DFT results

| compound | space group | case | method | ionization energy [eV] |
|---|---|---|---|---|
| LiBa3Ru2O9 | Cmcm | (001) surface, ending in half a plane of Li over BaO3, from the bulk band edges | DFT-HSE06 | 4.62 |
| Ag2Al2TeSe3 | C2 | (110) surface, ending in Ag over Se, from the bulk band edges | r2SCAN+rVV10 | 5.74 |
| CdZnGe2As4 | I-4 | (001) surface, ending in half a plane of As over CdGe, from the bulk band edges | DFT-r2SCAN | 5.08 |
| SbO(AsO4) | P212121 | (001) surface, ending in 2 O over Sb, from the bulk band edges | DFT-HSE06 | 10.75 |